First-principles data

formula & space group & case & theory & remark & VBM depth below vacuum [eV] & experimental value \\
\hline
wurtzite indium(III) phosphide (11$\bar{2}$0) & P6$_{3}$mc & 8.4-Å-thick slab & vdW-DF-cx & - & 5.36 & InP (phase not stated): ionisation energy 5.69 eV (photothreshold) \\
CuGaSTe & R3m & (11-20) surface, 4.0 Å film & PBE+D3(BJ) & - & 5.34 & - \\
GaBNP (11$\bar{2}$0) & R3m & 9.6-Å-thick slab & PBE+D4 & - & 5.08 & - \\
In$_{2}$Al$_{3}$P$_{4}$As (11$\bar{2}$0) & R3m & 4.0-Å-thick slab & LDA & - & 5.73 & - \\
orthorhombic tridymite (silicon dioxide) & C222$_{1}$ & (110) slab, 4.3-Å-thick slab & r2SCAN & - & 8.79 & SiO2 (amorphous): ionisation energy 9.4 eV \\
InS (indium monosulfide) & - & substitutional Te impurity at the S site in a sheet, site fraction 1/18 & PBE & doubtful & 6.46 & - \\
Ga$_{3}$Al$_{2}$Sb$_{5}$ & - & (11$\bar{2}$0)-oriented film, ~9 Å thick ({110} of the parent cubic lattice), outermost Sb replaced by P & PBE & - & 4.96 & - \\
HfZrS2Se2 & Cm & sheet, 2 layers & LDA & - & 6.02 & - \\
Ca$_{2}$NH (calcium nitride hydride) & P$\bar{3}$m1 & (10$\bar{1}$0) slab, 9.0-Å-thick slab & LDA & - & 2.83 & - \\
InGaPAs (11$\bar{2}$0) & P3m1 & 6.1-Å-thick slab & PBEsol & - & 5.31 & - \\
B1 scandium mononitride (001) & - & 11.3-Å-thick slab & r2SCAN & - & 3.71 & - \\
Hf$_{4}$ZrS$_{10}$ & - & two-dimensional structure & PW91 & - & 6.37 & - \\
Mg$_{3}$STe$_{2}$ (11$\bar{2}$0) & P3m1 & 8.7-Å-thick slab & HSE06@PBE & - & 6.29 & - \\
SnSi$_{2}$Ge$_{3}$ (11$\bar{2}$0) & P3m1 & H-terminated 6.0 Å slab & WC & - & 4.57 & - \\
InN (indium(III) nitride) & - & (11$\bar{2}$0) slab, 5.3-Å-thick slab & PBEsol & - & 5.28 & - \\
Ga$_{2}$AlPAs$_{2}$ (11$\bar{2}$0) & P3m1 & 7.9-Å-thick slab & PBE & - & 5.22 & - \\
SiGe & Pmma & (001) surface, 5.5 Å film, hydrogen-capped & LDA & - & 5.32 & - \\
Mo$_{2}$SSe$_{3}$ & P2$_{1}$/m & two-dimensional structure, 1L nanosheet & vdW-DF & doubtful & 5.46 & - \\
HfTiO$_{4}$ (hafnium titanate) & I$\bar{4}$m2 & (100) slab, 7.8-Å-thick slab & PBEsol & - & 6.87 & - \\
InGaAlN$_{3}$ (001) & P2$_{1}$ & 9.8-Å-thick slab & HSE06@PBE & - & 6.89 & - \\
BiSb3S3Te3 & Cm & sheet, 1 layer & PBEsol+D3 & doubtful & 5.16 & - \\
Cd2AsCl & P3m1 & (11-20) surface, 4.5 Å film & PBE & - & 5.50 & - \\
SnPt3S2Se6 & - & sheet & HSE03 & doubtful & 6.25 & - \\
PbZnO$_{2}$ (010) & P2$_{1}$/m & 16.5-Å-thick slab & PBEsol & doubtful: the cells may differ in a second way, such as a distortion that only some of them made, so their differences needn't come from the stated change & 4.87 & - \\
Ca$_{4}$P$_{2}$O (100) & I4/mmm & 6.7-Å-thick slab & HSE06 & doubtful: the step to a band edge, which was taken from another method's bands, may not hold here & 3.34 & - \\
tetragonal platinum monosulfide (101) & - & 12.1-Å-thick slab & HSE06@PBE & - & 6.21 & - \\
Cd$_{2}$HgS$_{2}$Se (11$\bar{2}$0) & P3m1 & 4.3-Å-thick slab & BLYP & - & 5.39 & - \\
tetragonal SrHfO3 & I4/mcm & (100) surface, 11.4 Å film & PBEsol & - & 6.09 & - \\
ZnGeN2 & P21/c & (010) surface, 12.7 Å film & RPBE & - & 5.64 & - \\
rock salt yttrium mononitride (001) & Fm$\bar{3}$m & 9.7-Å-thick slab & PBEsol & - & 3.22 & - \\
Ba$_{2}$HF$_{3}$ (11$\bar{2}$0) & R3m & 8.7-Å-thick slab & PBE+D3(BJ) & - & 3.76 & - \\
MgSiN$_{2}$ (magnesium silicon nitride) & R$\bar{3}$m & (11$\bar{2}$0) slab, 7.1-Å-thick slab & r2SCAN+rVV10 & - & 4.32 & - \\